crystal & space group & theory & result \\
\hline
CaMgVF6 & P-31c & r2SCAN+U & mean spins with what they induce (V) 3 μB \\
CaFeAuP & P4/nmm & r²SCAN & mean spins with what they induce (Fe) 2.52 μB \\
In2IrO6 & No. 58 & r²SCAN & mean spins with what they induce (Ir) 2.7 μB \\
MnCO3 & No. 13 & r2SCAN+U & mean spins with what they induce (Mn) 5 μB \\
CeCrTiO6 & No. 102 & r2SCAN+U & mean spins with what they induce (Cr) 2 μB \\
La2Mg4FeRh & Amm2 & r²SCAN & mean spins with what they induce (Fe) 2.2 μB \\
MnGeTeO6 & No. 163 & r2SCAN+U & mean spins with what they induce (Mn) 5 μB \\
CeMn(AsO4)2 & I-4m2 & r2SCAN+U & mean spins with what they induce (Mn) 5 μB \\
CsRa2Cr2F11 & No. 139 & r2SCAN+U & mean spins with what they induce (Cr) 3 μB \\
CaLaCrWO6 & No. 7 & r²SCAN & mean spins with what they induce (Cr) 2.73 μB; mean spins with what they induce (W) 1.72 μB \\
FeVO4 & No. 2 & r2SCAN+U+rVV10 & mean spins with what they induce (Fe) 5 μB \\
SrSc(BO3)2 & No. 148 & r²SCAN & mean spins with what they induce (O) 0.17 μB \\
SrPdIrO6 & No. 163 & r²SCAN & mean spins with what they induce (Ir) 3 μB \\
LaFe2Al2B & No. 123 & r²SCAN & mean spins with what they induce (Fe) 1.79 μB \\
Cs3MnBr7 & No. 127 & r2SCAN+U+rVV10 & mean spins with what they induce (Mn) 3 μB \\
YCoH4 & No. 63 & r²SCAN & mean spins with what they induce (Co) 1.52 μB \\